Computed values

Task: estimate the r²SCAN result for V4C2PS (11-20) [P-6m2, hexagonal] (film thickness 7.6 Å).
Answer: near-Fermi-level density of states (DOS, window half-width ≈ 0.2 eV) 0.718 states/eV per atom

Q: What does PBEsol give for the (11-20) surface of Hf4ZnAlN2 [P-6m2] (4.8 Å film)?
A: The near-Fermi-level density of states (DOS, window half-width ≈ 0.2 eV) is 0.666 states/eV per atom.

Task: estimate the PBEsol result for Fe3B2 (1 0 1) [P4/mbm, tetragonal] (film thickness 7.5 Å).
Answer: near-Fermi-level density of states (DOS, window half-width ≈ 0.2 eV) 0.795 states/eV per atom, spin polarization near EF -25.42 % and highest spin moment of any atom 2.293 μB

Q: What does LDA give for TaMo2B2 [P4/mbm]?
A: The near-Fermi-level density of states (DOS, window half-width ≈ 0.2 eV) is 0.487 states/eV per atom.

Task: estimate the vdW-DF-cx result for the (11-20) surface of AlNbC2 [R-3m] (9.3 Å film).
Answer: near-Fermi-level density of states (DOS, window half-width ≈ 0.2 eV) 0.280 states/eV per atom

Q: What does r²SCAN give for a (010) film of Hf2CuGe (thickness: approx. 8 Å, indexing: ordered cell)?
A: The near-Fermi-level density of states (DOS, window half-width ≈ 0.2 eV) is 0.660 states/eV per atom.

Task: estimate the HSE06 result for the (100) surface of MgLaRhGe2 [I-4m2] (10.4 Å film).
Answer: near-Fermi-level density of states (DOS, window half-width ≈ 0.2 eV) 0.451 states/eV per atom

Q: What does HISS give for Al5Se8 (0 0 1) [F-43m, cubic] (film thickness 5.2 Å)?
A: The near-Fermi-level density of states (DOS, window half-width ≈ 0.2 eV) is 0.298 states/eV per atom.